Calculated properties

## IrPd2Al2Pb (space group I4/mmm)
r²SCAN results
theoretical density: 10.50 g cm⁻³
cohesive energy per atom: 4.95 eV/atom
total DOS at the Fermi energy: 0.245 per eV per atom

## orthorhombic LaAu$_7$Zn$_5$ (space group Imm2)
r²SCAN results
theoretical density: 13.48 g cm⁻³
E$_{hull}$ (compound itself excluded from the hull): 20 meV atom⁻¹
cohesive energy per atom: 3.11 eV/atom
total DOS at the Fermi energy: 0.34 per eV per atom

## orthorhombic Sc$_2$Nb$_3$Si$_4$ (space group Cmcm)
r²SCAN results
theoretical density: 5.38 g cm⁻³
E$_{hull}$ (compound itself excluded from the hull): 175 meV atom⁻¹
cohesive energy per atom: 5.81 eV/atom
total DOS at the Fermi energy: 0.35 per eV per atom

## cubic SrZrO3 (space group Pm-3m)
r²SCAN results
theoretical density: 5.28 g cm⁻³
E$_{hull}$ (compound itself excluded from the hull): 51 meV atom⁻¹
cohesive energy per atom: 6.73 eV/atom
experiment: density 5.48 g/cm³ (cubic perovskite, pycnometry)

## tetragonal RhIr$_3$P$_2$ (space group I4$_1$md)
r²SCAN results
theoretical density: 14.50 g cm⁻³
E$_{hull}$ (compound itself excluded from the hull): 1 meV atom⁻¹
cohesive energy per atom: 6.17 eV/atom
total DOS at the Fermi energy: 0.27 per eV per atom

## cubic Cu$_3$Cd$_2$Ga (space group P4$_1$32)
r²SCAN results
theoretical density: 9.06 g cm⁻³
E$_{hull}$ (compound itself excluded from the hull): -11 meV atom⁻¹
cohesive energy per atom: 2.86 eV/atom
total DOS at the Fermi energy: 0.29 per eV per atom

## rhombohedral Cs$_2$Ni$_{15}$Ir$_3$In$_{16}$Sb$_4$ (space group R3m)
r2SCAN+rVV10 results
theoretical density: 8.52 g cm⁻³
E$_{hull}$ (compound itself excluded from the hull): 57 meV atom⁻¹
cohesive energy per atom: 4.01 eV/atom
total DOS at the Fermi energy: 0.47 per eV per atom

## hexagonal Cu$_3$S$_4$ (space group P6$_3$/m)
r²SCAN results
theoretical density: 3.60 g cm⁻³
E$_{hull}$ (compound itself excluded from the hull): 288 meV atom⁻¹
cohesive energy per atom: 3.32 eV/atom
total DOS at the Fermi energy: 1.08 per eV per atom

## BiPtTe (space group P21/m)
r2SCAN+D4 results
theoretical density: 11.28 g cm⁻³
E$_{hull}$ (compound itself excluded from the hull): 29 meV atom⁻¹
total DOS at the Fermi energy: 0.44 per eV per atom
experiment: BiPtTe (maslovite, Pa-3): density 11.81 g/cm³ (calculated from X-ray cell)

## orthorhombic LuRuAl (space group Cmcm)
r²SCAN results
theoretical density: 9.57 g cm⁻³
E$_{hull}$ (compound itself excluded from the hull): 21 meV atom⁻¹
cohesive energy per atom: 5.36 eV/atom
total DOS at the Fermi energy: 0.83 per eV per atom

## rhombohedral Fe$_4$Co$_3$Si (space group R$\bar{3}$m)
r²SCAN results
theoretical density: 7.96 g cm⁻³
E$_{hull}$ (compound itself excluded from the hull): 35 meV atom⁻¹
cohesive energy per atom: 4.94 eV/atom
total DOS at the Fermi energy: 0.34 per eV per atom

## rhombohedral Rb$_2$Y$_2$S$_3$ (space group R$\bar{3}$m)
rev-vdW-DF2 results
theoretical density: 3.54 g cm⁻³
E$_{hull}$ (compound itself excluded from the hull): 38 meV atom⁻¹
total DOS at the Fermi energy: 0.33 per eV per atom